DFT results

W(CO)6 on the bare aluminum (111) surface, coverage 0.91 per nm², intact by r2SCAN+rVV10 (remark: at best metastable, as a reacted form is lower in r2SCAN+rVV10) => work function shift upon adsorption -0.11 eV
Al(C2H5)3 adsorbed on the C2H5-precovered Al-terminated Al3Ti(110) surface (5.0 C2H5/nm²), 1.4 nm² cell by rev-vdW-DF2 (remark: it may split as it lands) => adsorbate-induced work function change 0.15 eV, highest harmonic vibrational frequency of the adsorbate 2990 cm^-1